Simulation summary

SrMg2Ag4(100) (No. 139), 14.3 Å thick film | HISS (remark: doubtful: it includes the strain energy of another functional's geometry) | surface energy γ 0.89 J/m^2
RbScS2(11-20) (No. 166), 7.6 Å thick film | LDA | surface energy γ 0.63 J/m^2
NdSF (P4/nmm), (100) surface, 5.8 Å film | PBEsol | surface energy γ 0.83 J/m^2
Ir4Zn5(110) (No. 139), 16.9 Å thick film | HSE06 (remark: doubtful: it includes the strain energy of another functional's geometry) | surface energy γ 2.40 J/m^2
iron diantimonide(010) (No. 58), 16.1 Å thick film | MACE-MPA-0 (machine-learned potential) | surface energy γ 0.88 J/m^2
Fe8Si (I4/mmm), (101) surface, 9.3 Å film | r2SCAN (remark: doubtful: it includes the strain energy of another functional's geometry) | surface energy γ 0.69 J/m^2
CN(010) (No. 58), 13.2 Å thick film | BLYP+D3(BJ) (remark: doubtful: it includes the strain energy of another functional's geometry) | surface energy γ 2.32 J/m^2
In2Al3P2As3(100) (No. 44), 8.1 Å thick film | r2SCAN+D4 (remark: doubtful: it includes the strain energy of another functional's geometry) | surface energy γ 0.85 J/m^2
HfTi5Ga6 (Immm), (001) surface, 17.9 Å film | r2SCAN | surface energy γ 1.60 J/m^2
silver thioarsenate(100) (No. 121), 5.6 Å thick film | optPBE-vdW (remark: doubtful: it includes the strain energy of another functional's geometry) | surface energy γ 0.42 J/m^2
double perovskite Ca2NiWO6(010), 8.3 Å thick film | vdW-DF-cx (remark: doubtful: it includes the strain energy of another functional's geometry) | surface energy γ 1.63 J/m^2
Sc2InN(10-10) (No. 194), 11.2 Å thick film | PET-MAD-S 1.6 (machine-learned potential) | surface energy γ 1.73 J/m^2